HSE06@PBE predicts that HfSi2O6 (No. 21) (+1.5% shear strain between [001] and [100]) has a calculated lowest direct bandgap of 6.897 eV.
r2SCAN meta-GGA predicts that ScBiO2Te (I4mm) has a calculated lowest direct bandgap of 1.832 eV.
DFT (PBE) predicts that titanium orthosilicate (No. 65) (+2% biaxial strain in the (001) plane) has a calculated lowest direct bandgap of 1.127 eV.
AM05 predicts that trigonal potassium fluorogermanate (on the lattice of K2IrF6) has a calculated lowest direct bandgap of 6.208 eV.